Fe₄S₅ [P4/n] | r2SCAN+rVV10 | distance to the convex hull: 7 meV/atom | cohesive energy Ec: 4.44 eV atom⁻¹ | density: 3.52 g/cm3